Calculated properties

Crystal & Case & Method & Remark & ¹⁷O NMR quadrupolar coupling parameter C_Q [MHz] \\
\hline
InGaZnO$_4$ in the amorphous phase & O atom (bonded to 1 In and 2 Ga; 2.97 Å from the defect) at an O vacancy (charge +2; the missing O was bonded to 1 In, 1 Ga and 1 Zn; nearest metals Ga at 2.1 Å, Zn at 2.1 Å, In at 2.5 Å, Ga at 3.0 Å and Zn at 3.4 Å) & HSE06 on r2SCAN geometries & such values missed their lab check; a learned potential made the glass & 5.65 \\